Task: estimate the PBE result for Cs3Ta2NbO9 (P-3m1) (remark: doubtful).
Answer: hole mass (harmonic mean over directions) 0.589 m_e

Q: What does GLLB-SC give for ordered Ge$_{1.5}$Si$_{1.5}$N$_4$ (Imm2) (ε$_{biax}$ = +1% in the (001) plane)?
A: The hole mass (harmonic mean over directions) is 0.913 m_e.

Q: What does LDA give for HgCd$_2$F$_6$ (Immm) (ε$_{biax}$ = -2% in the (100) plane) (remark: doubtful)?
A: The hole mass (harmonic mean over directions) is 4.171 m_e.

Q: What does PBE give for AlGa$_2$ScN$_4$ (P3m1) (ε$_{biax}$ = +1.2% in the (0001) plane)?
A: The hole mass (harmonic mean over directions) is 0.662 m_e, the energy relative to the unstrained cell is 3.410 meV/atom and the mean in-plane stress, positive in tension is 3.779 GPa.

Q: What does PBE give for GaScSi$_2$O$_7$ (C2) (fixed ScInSi$_2$O$_7$ cell) (remark: doubtful)?
A: The hole mass (harmonic mean over directions) is 2.350 m_e.

Q: What does optB88-vdW give for cubic barium titanate (Pm$\bar{3}$m) (ε$_{biax}$ = +1.5% in the (001) plane)?
A: The hole mass (harmonic mean over directions) is 1.161 m_e, the energy relative to the unstrained cell is 5.808 meV/atom and the mean in-plane stress, positive in tension is 4.503 GPa.

Q: What does PBEsol give for SnMg$_2$SiN$_4$ (I$\bar{4}$) ((100) in-plane biaxial strain of +3%, no out-of-plane cell relaxation) (remark: doubtful)?
A: The hole mass (harmonic mean over directions) is 1.091 m_e.

Task: estimate the rSCAN result for ilmenite-type MgSnO3 (R-3) (at 2.5 GPa).
Answer: hole mass (harmonic mean over directions) 1.864 m_e

Q: What does PBE give for ordered Ba₀.₅Ca₀.₅TiO₃ (Amm2) (+1% biaxial strain in the (001) plane)?
A: The hole mass (harmonic mean over directions) is 1.351 m_e, the energy relative to the unstrained cell is 2.260 meV/atom and the mean in-plane stress, positive in tension is 3.092 GPa.

Task: estimate the WC result for monoclinic HfO2 (P21/c) (-3% biaxial strain in the (010) plane).
Answer: hole mass (harmonic mean over directions) 1.429 m_e

Task: estimate the GLLB-SC result for GeSiN2O (Cm) (remark: doubtful).
Answer: hole mass (harmonic mean over directions) 3.221 m_e

Q: What does PBE give for InSc$_2$YN$_4$ (I$\bar{4}$m2)?
A: The hole mass (harmonic mean over directions) is 0.409 m_e.